Crystal  Space group  Theory  Electronic DOS in a window of about ±0.2 eV centered on the Fermi energy [states/eV per atom]
Ti5Ru  No. 123  hybrid DFT (HSE06)  0.890